Compound  Theory  Shortest C–Ir bond length between adsorbate and surface [angstrom]  Maximum C–C bond distance in the adsorbate [angstrom]
cyclo-CCH2CH2CHCHCHCH2CH_ads at the Ir(100) surface  rev-vdW-DF2  1.91  1.55